First-principles data

With DFT (PBEsol), we obtain for Bi$_{2}$Sn$_{3}$P$_{6}$ (R3m) (at the lattice parameters of Bi$_{2}$Sn$_{3}$As$_{6}$) a mean density of states in a window of roughly ±0.4 eV centred on E$_{F}$ of 0.251 states/eV per atom.

With MS-PBEl, we obtain for PbSn4ZnSe6 (P2/m) a mean density of states in a window of roughly ±0.4 eV centred on E$_{F}$ of 0.089 states/eV per atom.

With SCAN, we obtain for Ga$_{3}$Al$_{3}$N$_{4}$As$_{2}$ (P3m1) (at the lattice parameters of Ga$_{3}$Al$_{3}$N$_{4}$P$_{2}$) a mean density of states in a window of roughly ±0.4 eV centred on E$_{F}$ of 0.106 states/eV per atom.

Calculations on Si$_{7}$C$_{6}$Ge (R3m) (1 GPa) with r2SCAN-L (remark: doubtful: the cell's symmetry or starting geometry may have kept it from a lower structure) yield a mean density of states in a window of roughly ±0.4 eV centred on E$_{F}$ of 0.121 states/eV per atom.

With r2SCAN meta-GGA, we obtain for LaAg$_{2}$AlPb (I4mm) (ordered, space group I4mm, 50% unlike pairs) a mean density of states in a window of roughly ±0.4 eV centred on E$_{F}$ of 0.394 states/eV per atom.

Calculations on InCr$_{4}$NiSe$_{8}$ (F-43m) with DFT-LDA (remark: doubtful) yield a mean density of states in a window of roughly ±0.4 eV centred on E$_{F}$ of 0.482 states/eV per atom, a spin polarization near the Fermi level of 62.22 % and a maximum local spin moment of 2.912 μB.

Calculations on ScAu2O4 (I41/a) with DFT-LDA (remark: doubtful: a missing or small moment may come from starting with too little spin, or none) yield a mean density of states in a window of roughly ±0.4 eV centred on E$_{F}$ of 0.518 states/eV per atom.

With rVV10, we obtain for NbSnPt$_{2}$S$_{8}$ (P2/m) a mean density of states in a window of roughly ±0.4 eV centred on E$_{F}$ of 0.243 states/eV per atom, a modulus of rigidity (Hill average) of 28.16 GPa, a Hill Young's modulus E$_{H}$ of 70.03 GPa and a Poisson's ratio (Voigt–Reuss–Hill average) of 0.243.

Calculations on MoCu$_{3}$RuNi$_{3}$ (Pmm2) with vdW-DF yield a mean density of states in a window of roughly ±0.4 eV centred on E$_{F}$ of 1.128 states/eV per atom.

Calculations on Ta₂VTiHfC₅ (No. 6) (biaxially strained by +2.4% in the (001) plane, cell otherwise fixed) with HSE06 hybrid DFT yield a mean density of states in a window of roughly ±0.4 eV centred on E$_{F}$ of 0.241 states/eV per atom, an energy difference ΔE with respect to the unstrained lattice of 26.39 meV per atom and a direction-averaged in-plane stress σ$_{ip}$ (positive for tension) of 15.59 GPa.

With DFT (PBEsol), we obtain for Nb$_{7}$C$_{2}$N$_{5}$ (Immm) (ordered, space group Immm, 43% unlike pairs) a mean density of states in a window of roughly ±0.4 eV centred on E$_{F}$ of 0.433 states/eV per atom and an energy relative to the Immm ordering with 48% unlike pairs of 0.646 meV per atom.

With r2SCAN meta-GGA, we obtain for Hf$_{3}$Zr$_{2}$CrN$_{6}$ (P2/m) (-1% [100] uniaxial strain) a mean density of states in a window of roughly ±0.4 eV centred on E$_{F}$ of 0.298 states/eV per atom, a spin polarization near the Fermi level of -3.95 % and a maximum local spin moment of 2.440 μB.

Calculations on Co$_{2}$Pt$_{3}$Pd$_{2}$ (C2/m) (FM) with r2SCAN meta-GGA yield a mean density of states in a window of roughly ±0.4 eV centred on E$_{F}$ of 0.898 states/eV per atom, a spin polarization near the Fermi level of -46.65 % and a maximum local spin moment of 2.245 μB.

Calculations on MnCrB4 (P6/mmm) with DFT-LDA yield a mean density of states in a window of roughly ±0.4 eV centred on E$_{F}$ of 0.616 states/eV per atom, a spin polarization near the Fermi level of 19.12 % and a maximum local spin moment of 1.675 μB.

With SCAN+rVV10, we obtain for TaSn2PtS8 (P2/m) (+1% biaxial strain in the (001) plane) (remark: doubtful: the average over energy may be far from the value at the Fermi level itself, and can even change the other way) a mean density of states in a window of roughly ±0.4 eV centred on E$_{F}$ of 0.233 states/eV per atom.

Calculations on Zr$_{5}$Se$_{6}$Te$_{4}$ (P-3m1) (+1% (0001) biaxial strain, out-of-plane dimension fixed) with HSE12s+SOC yield a mean density of states in a window of roughly ±0.4 eV centred on E$_{F}$ of 0.195 states/eV per atom.